Simulation summary

Task: estimate the Slack's formula on r²SCAN's elastic constants result for tetragonal SrAgSF (space group P4/nmm, no. 129).
Answer: κL (Slack, 300 K) 4.0 W m⁻¹ K⁻¹

Task: estimate the Slack's formula on r²SCAN's elastic constants result for beta-TaON.
Answer: κL (Slack, 300 K) 16.3 W m⁻¹ K⁻¹

Task: estimate the Slack's formula on r²SCAN's elastic constants result for trigonal B₄AsP₃ (space group P3m1, no. 156).
Answer: κL (Slack, 300 K) 140.1 W m⁻¹ K⁻¹